[r²SCAN+rVV10] O-covered CoSi₂(111), Si-Co-Si trilayer terminated (0.9 O per nm², starting from the bare surface), 1.10 nm² cell (remark: from a provisional projection): avg. O–Co ICOHP, added O bonded to 1 Co and 1 Si = -2.47 eV, average O–Co bond order (ICOBI) for added O coordinated to 1 Co and 1 Si = 0.34, mean Si–O ICOHP for added O bonded to 1 Co and 1 Si = -9.70 eV, average O–Si bond order (ICOBI) for added O coordinated to 1 Co and 1 Si = 0.97